Calculated properties

Task: estimate the ωB97X-D3(BJ) result for the RhCl(CO)₂ + AlH(CH₃)₂ → RhH(CO)₂ + Al(CH₃)₂Cl TS (ligand exchange, gas phase) (singlet pathway, elementary step 2 of 2).
Answer: Rh–Cl distance (bond broken in the reaction) 2.72 Å, Mayer bond order for the rhodium–chlorine bond that undergoes cleavage in the reaction 0.28, Al–H distance (bond broken in the reaction) 1.85 Å, Mayer bond order for the aluminum–hydrogen bond that undergoes cleavage in the reaction 0.34, Rh–H distance (bond formed in the reaction) 1.67 Å and Mayer bond order of the Rh–H bond formed in the reaction 0.51

Q: What does r2SCAN+rVV10 give for the reaction MoOCl4 → MoOCl3* + Cl* (with one of the surface's O pulled off it and onto the Mo) on a-Ta₂O₅ (4.7 OH/nm²) (slab cell with a surface area of 1.27 nm²) (remark: one patch of a glass that a learned potential made; the slab has a lower form)?
A: The d_TS(Mo–O) of the bond formed in the reaction is 1.87 Å, the d_TS(Cl–Ta) of the bond formed in the reaction is 3.47 Å, the Mo–Cl separation at the saddle point for the bond that breaks is 2.57 Å and the lower limit of the transition-state imaginary frequency is 36 cm-1.

Q: What does ωB97X-D3(BJ) give for gaseous MoSF (name: fluorosulfidomolybdenum)?
A: The d(Mo–S) is 2.086 Å, the d(Mo–F) is 1.884 Å and the fluorine–molybdenum–sulfur angle is 141 degrees.

Q: What does rev-vdW-DF2//r2SCAN+rVV10 give for the ligand transfer F* + SiCl4 → Cl* + SiFCl3, which hands Cl to a top Al atom (originally bonded to 6 F) on α-AlF₃(011̄2) at the hexacoordinated surface site (A = 1.92 nm² per surface cell) (remark: r2SCAN+rVV10 missed its lab check on barriers; a higher saddle may lie on the way; the barrier may be largely the molecule's release from another site; the saddle may be that of another motion)?
A: The activation barrier relative to the adsorbed state is 0.75 eV, the transition-state energy vs. reactants at infinite separation is 0.24 eV, the reverse activation barrier relative to the adsorbed products is 1.22 eV and the maximum energy climb along the path through desorption, from any state to a later one is 0.85 eV.

Task: estimate the HSE06 + Boltzmann transport with a constant mean free path result for HfMoSi [Pnma, No. 62] (r2SCAN-relaxed structure, b < a < c) (remark: not checked against measurements).
Answer: transverse orbital magnetoresistance ratio averaged over three axes for field times mean free path of 100 T nm 2.7 %, transverse orbital magnetoresistance ratio averaged over three axes for field times mean free path of 1000 T nm 76 %, orbital LMR at B × MFP = 100 T nm (mean of three axes) 1.1 % and orbital LMR at B × MFP = 1000 T nm (mean of three axes) 20 %

Task: estimate the HSE06 on r2SCAN geometries result for an O atom (bonded to 2 In, 1 Ga and 1 Zn at 1.86 to 2.30 Å) in low-density amorphous structure of InGaZnO₄ at 5.53 grams per cubic centimetre (undefected host, quenched structure no. 2) (remark: such values missed their lab check; a learned potential made the glass).
Answer: ¹⁷O NMR quadrupolar coupling parameter C_Q -0.88 MHz

Task: estimate the LAK + Boltzmann transport with a constant relaxation time result for antiperovskite Sc₃InC [Pm3̄m, No. 221] (crystal structure from r2SCAN) (remark: the same calculation in r2SCAN missed its lab check on Hall coefficients for a constant mean free path; its Fermi surface is small, so slight doping could change this greatly).
Answer: ordinary R_H at 295 K (low-field limit, negative if electron-like) -119 ×10⁻¹⁰ m³/C

Task: estimate the r2SCAN+rVV10 result for a surface Rh atom (bonded to 9 Rh, and to 2 Si of the adsorbate; 0.2 Å above the adsorbate-free surface's top heavy atom) beside reacted Si2H6 (split into H2Si2 (on Rh) and 4 × H (on Rh)) on clean Rh(111) (coverage = 1.01/nm2) (remark: other products may be lower).
Answer: shortest Rh–Rh bond length 2.66 Å, longest Rh–Rh bond 2.79 Å and surface–adsorbate Rh–Si bond length 2.31 Å